Q: What does r2SCAN+rVV10 give for amorphous Ge-Se-As (30 at.% Se and 28 at.% As, balance Ge) (remark: a learned potential made the glass)?
A: The mass per unit volume is 4.88 g/cm³.